crystal  symmetry  system  theory  remark  result
polar orthorhombic (Pca21) Hf0.5Zr0.5O2 with Ca on 3.12% of the cation sites and compensating vacancies on 1.56% of the O sites  -  Zr16Hf15CaO63 SQS supercell, one configuration, matched to the polar phase's (001) plane at +3% biaxial strain, own lowest-energy orientation  r2SCAN+rVV10  -  average Bader charge of Ca 1.59 e; average Bader charge of Hf 2.73 e; average Bader charge of Zr 2.69 e; average Bader charge of O -1.36 e
the gas-phase dissociation Et2S2 → CH3CH2SSCH2 + CH3  -  parent molecule: diethyl disulfide  PBE0-D3(BJ)//ωB97X-D3(BJ)  not checked against measurements  bond dissociation energy at 0 K 3.48 eV
intermediate minimum on the potential energy surface for the gas-phase ligand exchange SiCl4 + AlH3 → SiHCl3 + AlH2Cl  -  S = 0, new bonds formed and old bonds not yet broken  ωB97X-D3(BJ)  -  d(Al–Cl) for the bond formed by the reaction 2.31 Å; Al–Cl Mayer BO (bond made in the reaction) 0.59
reaction Ti(CH3CH(CH2)CH3)(N(CH3)2)2Cl* + H* → Ti(N(CH3)2)2Cl* + CH3CH(CH3)CH3* on Al-terminated γ-TiAl(110)  -  -  harmonic transition-state theory on optB88-vdW//rev-vdW-DF2  the same calculation in rev-vdW-DF2 missed its lab check on barriers  log10 of the forward rate constant in site⁻¹ s⁻¹ at 200 °C and unit coverages 3.7; log10 of the forward rate constant in site⁻¹ s⁻¹ at 300 °C and unit coverages 5.4; log10 of the forward rate constant in site⁻¹ s⁻¹ at 400 °C and unit coverages 6.6; log10 of the backward rate constant in site⁻¹ s⁻¹ at 300 °C and unit coverages -1.9
(001) silicon with a nitrided SiO2 dielectric  -  Si atom (bonded to 4 O at 1.60 to 1.62 Å; 5.7 Å into the amorphous SiO2 from the interface) in a stack  HSE06 hybrid DFT  one small model of the interface  silicon partial atomic charge (IAO scheme, ground state) 1.85 e
InGaZnO4 (R3m) doped with tin to 7.7×10²⁰ atoms/cm³ (6.25% of the indium sites)  -  crystal with separate Ga and Zn layers, neutral dopants in a periodic supercell, undoped r2SCAN lattice parameters, without SOC  TASK on r2SCAN geometries  the same calculation in HSE06 missed its lab check  m*_opt ∥ c (undoped host, rigid bands, same n) 0.414 mₑ; optical mass tensor component normal to c for undoped host bands rigidly filled to the same electron density 0.396 mₑ
amorphous mixed oxide of indium, gallium and zinc in the atomic proportions 1:4:1  -  Ga atom (neighbours O at 1.81, 1.86 and 1.87 Å; H at 1.62 Å; nearest metal Ga at 2.95 Å; 1.62 Å from the defect) at an O vacancy holding two H (charge +1; as two H on metals; the missing O was bonded to 3 Ga and 1 Zn; nearest metals Ga at 1.8 Å, Ga at 2.0 Å, Ga at 2.4 Å, Zn at 2.5 Å and Ga at 3.5 Å)  HSE06 on r2SCAN geometries  a learned potential made the glass; the structure isn't a minimum in HSE06; this method's Ga and In couplings were 30 to 70% too small in two measured radicals; the isotropic part lacks core polarization; this form is never the stable one in HSE06  ⁶⁹Ga isotropic hyperfine coupling constant 23.9 MHz; smallest-magnitude ⁶⁹Ga A-tensor principal value 21.4 MHz; ⁶⁹Ga hyperfine coupling A_yy (intermediate-magnitude principal value) 22.1 MHz; ⁶⁹Ga hyperfine principal value (largest in magnitude) 28.1 MHz
gaseous GaCl(NH2)2⁺  -  doublet, cation of: diamidochlorogallium  ωB97X-D3(BJ)  -  zero-point energy correction 1.395 eV; lowest harmonic frequency 127 cm⁻¹; highest vibrational frequency in the harmonic approximation 3706 cm⁻¹
amorphous mixed oxide of indium, gallium and zinc in the atomic proportions 2:3:1  -  Zn atom (neighbours O at 1.99, 2.04, 2.08, 2.10 and 2.11 Å; H at 1.85 Å; nearest metal Ga at 2.98 Å; 1.85 Å from the defect) at interstitial H (charge 0; as H on metal; nearest metals Zn at 1.9 Å, Zn at 1.9 Å, In at 2.8 Å, In at 3.0 Å and Ga at 3.2 Å)  LAK on r2SCAN geometries  a learned potential made the glass; the isotropic part lacks core polarization; this form is never the stable one in HSE06  isotropic part of the ⁶⁷Zn hyperfine interaction -42.1 MHz; principal ⁶⁷Zn HFCC (smallest in magnitude) -22.7 MHz; ⁶⁷Zn hyperfine principal value (intermediate in magnitude) -50.9 MHz; principal value of A(⁶⁷Zn) with the largest magnitude -52.7 MHz
reaction ScCp2Cl* + H* → ScCpCl* + CpH* on Al/Sc-terminated Al3Sc(111)  -  -  harmonic transition-state theory on optB88-vdW//rev-vdW-DF2  the same calculation in rev-vdW-DF2 missed its lab check on barriers; DFT didn't follow the whole path; an earlier saddle may be higher  log10 of the forward rate constant in site⁻¹ s⁻¹ at 200 °C and unit coverages 4.7; log10 of the forward rate constant in site⁻¹ s⁻¹ at 300 °C and unit coverages 6.0; log10 of the forward rate constant in site⁻¹ s⁻¹ at 400 °C and unit coverages 7.0; log10 of the backward rate constant in site⁻¹ s⁻¹ at 300 °C and unit coverages 8.8
amorphous mixed oxide of indium, gallium and zinc in the atomic proportions 4:1:1  -  O atom (bonded to 2 In and 1 Ga at 1.84 to 2.06 Å), melt-quench model no. 3, without defects  LAK on r2SCAN geometries  such values missed their lab check; a learned potential made the glass  oxygen-17 quadrupolar coupling C_Q 3.73 MHz
SiO2(101) (α-cristobalite, OSiMe3: 2.4 nm⁻², OH: 2.4 nm⁻²)  -  F atom (bonded to Si of the surface; accepting an H bond from O) of reacted SiF4 (split into CH3F3Si (with CH3 from the slab, with no bond to the surface) and F (on Si)), θ = 0.61 nm⁻²  r2SCAN on r2SCAN+rVV10 geometries  one of several forms of this termination; other products may be lower  ground-state partial charge on F from Bader analysis -0.86 e; Bader charge on F in the core-hole state, including the charge of the hole -0.05 e; screening electrons gained by the adsorbate with the core hole (Bader count, which overstates charge transfer) 0.18
La-substituted wurtzite Al0.75Sc0.25N (8.33% cation-site substitution)  -  film orientation (0001), biaxial strain +1%, one Al32Sc12La4N48 SQS, switching path: uniform, via layered hexagonal  r2SCAN+rVV10  -  mean displacement of the anion sublattice relative to the cation sublattice 1.048 Å; anion effective charge Z_eff averaged over its displacement -3.02 e
Li2AuSb  No. 216  cell and coordinates from the r²SCAN meta-GGA  r2SCAN + spin-orbit coupling  the lattice has imaginary phonons at 295 K in one or more functionals  ρ₀ × λ, isotropic constant electron mean free path 127 ×10⁻¹⁶ Ω m²
Cl substituting for Ni at the metastable form of the coincidence interface of Si-terminated NiSi2(111) with O-terminated α-quartz SiO2(0001)  -  substituting for Ni 0.7 Å from the interface plane, one solute atom per 0.88 nm², matched at 7:4 surface cells, rotated by 19.1°, SiO2 strained by 2.4% and 2.4%  r2SCAN meta-GGA  not checked against measurements; an idealized interface, with no sites tried inside the SiO2; the partner has distorted; the clean interface may be only metastable; a lower, rearranged form isn't counted; the solute relaxes over 1 Å off that site  ΔE_seg from a substitutional site in bulk NiSi2 (negative = attractive) -4.63 eV
bond scission of adsorbed SiHCH3 that gives CH3* and SiH* on the Si-terminated (10-12) surface of NbSi2  -  -  RPBE//rev-vdW-DF2  not checked against measurements  reaction energy at infinite separation of the adsorbed species -0.04 eV